crystal	case	method	remark	result
gas-phase reaction e + InFBr₂ → InBr₂ + F⁺ + 2e	-	ωB97M-V//ωB97X-D3(BJ)	not checked against measurements	0 K thermochemical threshold energy 21.90 eV
bare W(110)	tricarbonyl(cycloheptatriene)molybdenum adsorbed, 1.13 nm² cell	rev-vdW-DF2//r2SCAN+rVV10	this method missed its lab check on desorption; the adsorbed molecule has a nearly broken bond	ΔE_ads for the molecularly adsorbed state (negative = stable) -5.75 eV
sublimation Cu4(C3H9O3P)4(O2CCF3)4(s) → Cu4(C3H9O3P)4(O2CCF3)4(g) (C3H9O3P has SMILES COP(OC)OC)	molecular crystal in P-1 with Z = 2 in the primitive cell, ordered approximant of a disordered structure	rev-vdW-DF2	this method missed its lab check on differences between like compounds; this functional's sublimation energies depend on the pseudopotentials	vibrationless sublimation energy Δ_subE at 0 K 227.3 kJ/mol; ΔH_sub(298 K) 220.5 kJ/mol; energy cost of breaking up the lattice into free molecules without geometry relaxation 268.1 kJ/mol; molecular relaxation energy (gas-phase minimum minus isolated molecule at its crystal geometry) -40.8 kJ/mol
a-InGaZnO₄ (low density, 4.75 g/cc)	In atom (neighbours O at 2.05, 2.05, 2.11, 2.17 and 2.38 Å; nearest metal In at 3.16 Å; 3.01 Å from the defect) at an O vacancy (charge +1; the missing O was bonded to 3 In; nearest metals In at 2.2 Å, In at 2.3 Å, In at 3.0 Å, Zn at 3.2 Å and In at 3.7 Å)	HSE06 on r2SCAN geometries	not checked against measurements; a learned potential made the glass; this method's Ga and In couplings were 30 to 70% too small in two measured radicals; the isotropic part lacks core polarization; this form is never the stable one in HSE06	A_iso(¹¹⁵In) 243 MHz; smallest-magnitude principal value of the ¹¹⁵In hyperfine tensor 242 MHz; middle eigenvalue of the In-115 hyperfine matrix (ordered by magnitude) 243 MHz; strongest principal hyperfine coupling to the indium-115 nucleus 245 MHz